First-principles data

At the PBEsol level, HfN3Zr2 [#187] (-0.5% biaxial strain in the (0001) plane) shows a DOS within ~0.4 eV of EF of 0.259 states/eV per atom, an energy relative to the unstrained structure of 1.234 meV atom⁻¹ and a half-trace of the in-plane stress tensor (compression negative) of -3.085 GPa. At the PBE level, C2Rh6S2Sc [#6] shows a DOS within ~0.4 eV of EF of 0.582 states/eV per atom. At the PBEsol level, Al7CoTi4 [#47] (remark: not the ground state) shows a DOS within ~0.4 eV of EF of 0.684 states/eV per atom, a spin polarization near the Fermi level of -7.13 % and a maximum atom-resolved spin moment of 0.762 μB. According to r²SCAN, Al5InN5Sb [#156] (+1% biaxial strain in the (0001) plane) (remark: doubtful) has a DOS within ~0.4 eV of EF of 0.110 states/eV per atom. At the PBEsol level, HfO8V3 [#12] shows a DOS within ~0.4 eV of EF of 0.529 states/eV per atom, a spin polarization near the Fermi level of 90.78 % and a maximum atom-resolved spin moment of 1.015 μB. According to r²SCAN, C3Ge3Si4Sn2 [#156] (+1.6% uniaxial strain along [1-100], other dimensions held) has a DOS within ~0.4 eV of EF of 0.154 states/eV per atom. At the LDA level, AlAuS2 [#123] (+1% biaxial strain in the (010) plane) shows a DOS within ~0.4 eV of EF of 0.332 states/eV per atom. At the r2SCAN+rVV10 level, Mo2Se8TaTi [#25] (on the lattice of TiMo2TaS8) shows a DOS within ~0.4 eV of EF of 0.475 states/eV per atom.